* non-crystalline InGaZnO4, O atom (bonded to 2 In and 1 Ga; 3.65 Å from the defect) at interstitial H (charge +1; as a hydroxyl; nearest metals Zn at 2.2 Å, Ga at 2.3 Å, In at 2.4 Å, In at 2.6 Å and Zn at 2.7 Å): r2SCAN (remark: not checked against measurements; a learned potential made the glass; without the cell's charged background, about 0.2 eV higher per unit of positive charge; with the core hole its sign may differ) initial-state ΔBE(O 1s) vs. the O mean in the defect-free film -0.34 eV, initial-state contribution to the O 1s binding energy shift, referenced to the same atom with no defect present 0.24 eV
* formation of CH3* and NH* from CH3NH* on the Mo/N-terminated (001) facet of β-phase Mo2N: harmonic transition-state theory on rev-vdW-DF2 (remark: this method missed its lab check on barriers) log10 kf(200 °C) in s⁻¹ -2.2, log10 kf(300 °C) in s⁻¹ 0.5, log10 kf(400 °C) in s⁻¹ 2.4, log10 of the backward rate constant in site⁻¹ s⁻¹ at 300 °C and unit coverages -5.3
* the gas-phase dissociative ionization e⁻ + Ir(CO)(N2) → Ir(CO)⁺ + N2 + 2 e⁻: ωB97M-V//ωB97X-D3(BJ) (remark: not checked against measurements) Eth (thermochemical, 0 K) 9.48 eV
* Ru in place of one Ni atom 0.3 Å below the Ni/Si-terminated NiSi(111) surface, axes b < a < c: rev-vdW-DF2 (remark: this method missed its lab check on pure metals) incorporation energy of Ru in place of Ni with respect to crystalline Ru and ferromagnetic crystalline Ni 0.05 eV, segregation energy relative to the equivalent site 4.0 Å below the surface (negative if this site is favored) -0.07 eV
* H at O's lattice site in an m-HfO2(001) stack between Ti3AlC(001) electrodes, 1.6 Å from the outermost atomic plane of the electrode at interface 1, coordinated by 2 Hf and 1 Ti, 7.5×10¹³ cm⁻²: LAK (remark: one site in one model) electrons donated by the defect to the electrode (Bader) -0.15, Bader partial charge of H -0.81 e
* otherwise H-covered Si(001)-2×1 at ε∥ = +1.5%, reaction Cl* + H* → HCl(g) (recombinative desorption; both atoms leave one Si atom) with both atoms from the first of two neighbouring top atoms that aren't dimerised (SiH-Cl and SiH-H), A = 2.44 nm² per surface cell: r2SCAN+rVV10 ΔZPE‡ -0.11 eV, ZPE(separated products) − ZPE(initial state) -0.08 eV
* bixbyite In2O3 (Ia-3, #206), H-vacancy pair (H_i–v_O), q = +1: r2SCAN (remark: such values missed their lab check, which had only other elements; the H fills the vacancy) initial-state chemical shift of the indium 3d binding energy for one atom 2.1 Å from the centre of the defect, referenced to the perfect lattice 0.69 eV, initial-state chemical shift of the indium 3d binding energy for one atom 2.2 Å from the centre of the defect, referenced to the perfect lattice 0.68 eV, initial-state In 3d core-level binding-energy shift relative to the perfect crystal (single atom 2.4 Å from the defect center, lower value of the 2 inequivalent sites at that distance) 0.64 eV, In 3d BE(defective) − BE(pristine), initial state only, single atom, higher-valued of 2 kinds of site at 2.4 Å from the defect centre 0.70 eV
* a-Si3N4 with 4.3 NH2/nm² and 4.3 NH/nm², reaction N-H* + Ti(NMe2)4 → N-Ti(NMe2)3* + HNMe2 (Ti(NMe2)4 = tetrakis(dimethylamido)titanium) at a full inhibitor layer of acetic acid (bound by AcOH + NH2* → C2H3O2* + NH3; 4.3 per nm²), A = 1.16 nm² per cell: r2SCAN+rVV10 (remark: one patch of a glass that a learned potential made; the slab has a lower form) smaller reactive H-N separation at the transition state 1.31 Å, longer forming-or-breaking H-N distance at the TS 1.32 Å, smaller reactive Ti-N separation at the transition state 2.18 Å, longer forming-or-breaking Ti-N distance at the TS 3.77 Å
* N on O's site in amorphous In-Ga-Zn oxide (In:Ga:Zn = 5:1:3), at an O site originally bonded to Zn at 1.90 Å, Zn at 2.10 Å, In at 2.11 Å, In at 2.15 Å: HSE06 (remark: a learned potential made the glass; not checked against measurements, and a related check on crystals missed; one site in one model) charge-state transition level (1-/1+) referenced to the VBM 1.56 eV
* Ru(0001) surface with a 1/4 ML p(2×2) oxygen adlayer in hcp hollow sites, C atom (bonded to 2 H and 2 C; one of 2 alike) of intact adsorbed 3-hexyne, adsorbed at a surface density of 0.99 × 10¹⁴ per cm²: r2SCAN ΔSCF on r2SCAN+rVV10 geometries (remark: its lab check passed, but had no case like this) binding energy of the C 1s photoemission line (zero at the Fermi level, calibrated using one measured line) 284.63 eV
* one Na atom on free-standing monolayer 1H-WSe2 with O in place of one Se of the upper face, where it lands from above, in a periodic sheet of 81 atoms: r2SCAN+rVV10 (remark: the spin state depends on the k-mesh) HOMO level, with the atom-side vacuum level as zero -3.29 eV, LUMO level, with the atom-side vacuum level as zero -3.22 eV
* NbLiO3 (R3c, #161), structure type LiNbO3, shear plane (01-12), shear direction [0-111], other σij = 0: r2SCAN volumetric strain at a shear strain of 1.4% -0.1 %, volumetric strain at a shear strain of 3.5% -0.1 %, volumetric strain at a shear strain of 7% -0.1 %, volumetric strain at a shear strain of 10.5% 0.1 %, volumetric strain at a shear strain of 14% 0.8 %, volumetric strain at a shear strain of 15.8% 1.6 %